{"formula": "Pt2CuAl", "sg": "P4/mmm, tetragonal", "case": "Rh_{Pt}, 1 in 16", "xc": "GAM", "substitution energy E_sub [eV]": 0.17}
{"formula": "Mg2YAg", "sg": "F-43m, cubic", "xc": "OFR2", "remark": "doubtful: it includes the strain energy of another functional's geometry", "formation energy per atom [eV atom⁻¹]": -0.18}